{"compound": "Ta2NbCN2", "space_group": "Cm", "method": "HSE06", "density of electronic states g(E) within roughly 0.4 eV on either side of the Fermi level [states/eV per atom]": 0.350}
{"compound": "Hf2ZrC2", "space_group": "R-3m", "method": "HISS", "density of electronic states g(E) within roughly 0.4 eV on either side of the Fermi level [states/eV per atom]": 0.384}